Simulation summary

Q: What does DD-r2SCANH give for Cs2NaTlF6 [Fm-3m]?
A: The computed widest gap in the density of states around EF is 8.593 eV and the computed E_gap (HOMO-LUMO) is 8.593 eV.

Task: estimate the DFT (PBEsol) result for a neutral vacancy on the sulfur sublattice (site 3 of 6) in Cd2 Hg1 Mg3 S6 [Cm] (36-atom cell).
Answer: computed widest gap in the density of states around EF 1.542 eV and computed E_gap (HOMO-LUMO) 1.542 eV